First-principles data

Si2GeO6 [C2] was studied in r2SCAN+D3(BJ) (remark: doubtful: it includes the strain energy of another functional's geometry), where its mixing energy relative to SiO2 and GeO2 in the P3121 structure equals 12.23 meV per atom.